First-principles data

compound & symmetry & case & method & surface energy [J m-2] \\
\hline
TaSi (tantalum silicide) & P2₁3, cubic & (001)-oriented surface, 7.5-Å-thick slab & PET-OMat-S (machine-learned potential) & 2.11 \\